DFT results

With r²SCAN+rVV10, we obtain for a normally bonded Si-Si pair near the interface between SiO$_{2}$ and the (001) face of Si$_{0.75}$Ge$_{0.25}$ constrained to the Si in-plane lattice parameter (1.6 Å into the Si0.75Ge0.25 from interface 1, total charge 0, reaction: Si-Si + NH3 → Si-NH2 + H-Si) (remark: one path at one site in one model; the start differs between HSE06 and r2SCAN; not checked against measurements) an E$_{a}$,fwd of 2.37 eV and an energy of reaction (final minus initial state) of 0.68 eV.
Calculations on an O vacancy near the interface of amorphous SiO2 on amorphous InGaZnO4 (model 2) (3.4 Å into the amorphous InGaZnO4 from interface 2, total charge +2, reaction: H in the O vacancy + H on a nearby anion → the vacancy + H2) with HSE06 (remark: one path at one site in one model; more than one step, with one saddle converged; not checked against measurements) yield an E$_{a}$,fwd of 1.75 eV.
Calculations on a Si dangling bond backed by two C and one N near the nitrided SiO₂/4H-SiC(112̄0) interface (0.6 Å into the 4H-SiC from interface 1, total charge 0, reaction: Si• + HCl → Si-Cl + H) with HISS (remark: one path at one site in one model; the start is hardly a minimum; the reactants have a lower arrangement; not checked against measurements) yield an E$_{a}$,fwd of 0.01 eV.
Calculations on a Si dangling bond (backed by three Si, a model of the Pb1 centre) near the interface of interface between SiO$_{2}$ and Si(001) in model 2 (1.1 Å into the Si from interface 2, total charge 0, reaction: Si-H → H in one of that atom's back bonds) with r²SCAN (remark: one path at one site in one model; the bonds that change differ from those named; an end point may not be fully relaxed; more than one step, with one saddle converged; the same calculation in HSE06 missed its lab check) yield an E$_{a}$,fwd of 1.85 eV.
Calculations on a Si dangling bond (backed by three Si, a centre of the Pb family) near the interface of Si$_{4}$O$_{5}$N$_{2}$ layer on Si(001) (0.9 Å into the Si from interface 1, total charge 0, reaction: Si• + HF → Si-F + H) with r²SCAN (remark: one path at one site in one model; a route with other bond changes is lower; the released atom ends up bonded, not free; not checked against measurements) yield an E$_{a}$,fwd of 0.66 eV and a reverse barrier of 1.31 eV.